DFT results

| compound | system | functional | remark | result |
|---|---|---|---|---|
| wurtzite zinc oxide | S–Cu complex (S(O)–Cu(Zn)), charge +2, C1 symmetry, local vibrational mode: the 2nd highest of 3 found about its light atoms, in a phonon gap | RPBE at r2SCAN's lattice | its lab check passed, but had no case like this | wave number within the harmonic approximation 294 1/cm |
| reaction Al(CH3CH(CH2)CH3)3(g) + Ru(EtCp)2(g) → RuAl(s) + 7/4 EtCpH(g) + 3 CH3C(CH2)CH3(g) + 7/8 C2H4(g) | EtCpH: 1-ethylcyclopentadiene | rev-vdW-DF2 | this method missed its lab check, putting depositions too far uphill | electronic energy of reaction 1.19 eV; free energy of reaction, ΔGr, at 200 °C and a partial pressure of 1 bar for each gas -2.03 eV; free energy of reaction, ΔGr, at 300 °C and a partial pressure of 1 bar for each gas -2.65 eV; free energy of reaction, ΔGr, at 400 °C and a partial pressure of 1 bar for each gas -3.26 eV |
| the reaction ScCp2Cl(g) + 5/2 Si2Cl6(g) → ScSi(s) + 4 SiCl4(g) + 5 C2H2(g) | - | rev-vdW-DF2 | this method missed its lab check, putting depositions too far uphill | electronic energy of reaction 12.17 eV; free energy of reaction, ΔGr, at 200 °C and a partial pressure of 1 bar for each gas 7.65 eV; free energy of reaction, ΔGr, at 300 °C and a partial pressure of 1 bar for each gas 6.82 eV; free energy of reaction, ΔGr, at 400 °C and a partial pressure of 1 bar for each gas 5.99 eV |
| gaseous S(OtBu)2 | name: bis(tert-butoxo)sulfur | ωB97M-V//ωB97X-D3(BJ) | - | weight of S-centered 3p orbitals in the relaxed anion's excess-electron orbital 56 %; weight of O-centered 2p orbitals in the relaxed anion's excess-electron orbital 34 %; weight of C-centered 2p orbitals in the relaxed anion's excess-electron orbital 4 %; excess-electron orbital RMS radius (optimised anion) 1.8 angstrom |